Simulation summary

1. TiSi₂(001) (Strukturbericht C54, clean surface), N atom (in C6H18N3Ti; bonded to 2 C and Ti, and to Ti of the surface; one of 2 alike) of reacted TiCp(NMe2)3 (split into C6H18N3Ti (on Si and Ti) and C5H5 (on Ti)), at a coverage of 0.64/nm²: RPBE ΔSCF on r²SCAN+rVV10 geometries (remark: its lab check passed, but had no case like this; the thin slab distorts; the surface is metastable, as it has a lower form; other products may be lower) EB(N 1s) (EF = 0, calibrated to one experimental line) 398.34 eV
2. 3C-SiC [F-43m], Ir on Si's site, net spin 0 μB at charge +1 and 1 μB at charge 0: DFT (r2SCAN) (remark: such values missed their lab check) free-to-bound emission linewidth at 0 K (hole capture in charge state 0) 0.34 eV